| Crystal | Symmetry | Case | Method | ΔEf [eV] |
|---|---|---|---|---|
| Ag2Cu3 | P42/m | neutral antisite Ag on the Cu sublattice (next to 6 Ag and 6 Cu), 30-atom host supercell, Ag-rich regime | r²SCAN+D3(BJ) | 0.3 |